Calculated properties

harmonic transition-state theory on RPBE//rev-vdW-DF2 gives the reaction cyclo[CH2CHCHCH2CHCHCHCH]* + O* → cyclo[CH2CHCHCHCHCHCHCH]* + OH* on Rh(100) a 200 °C forward rate constant per site at unit coverages, log10(k/s⁻¹) of 1.5, a 300 °C forward rate constant per site at unit coverages, log10(k/s⁻¹) of 3.4, a 400 °C forward rate constant per site at unit coverages, log10(k/s⁻¹) of 4.8 and a log10 of the backward rate constant in site⁻¹ s⁻¹ at 300 °C and unit coverages of -1.6.

PBEsol predicts that Ni-vacancy-assisted migration of Ni-site Ta in fcc nickel (path: the lowest for long-range travel) (remark: the same calculation in RPBE missed its lab check) has a volume of migration, defined as +∂E<sub>m</sub>/∂p of 1.8 Å3, a minimum ∂E<sub>m</sub>/∂ε<sub>biax</sub> over orientations, (111) plane, tensile strain positive of -50 meV/%, a rate of change of the diffusion barrier with equibiaxial tensile strain in the (111) plane, highest value over orientations of -24 meV/%, a minimum strain derivative of the migration barrier over orientations, uniaxial stress along [100] (tensile strain positive) of -95 meV/% and a largest (most positive) strain coefficient of the migration energy among orientations, under uniaxial tension along [100] of 53 meV/%.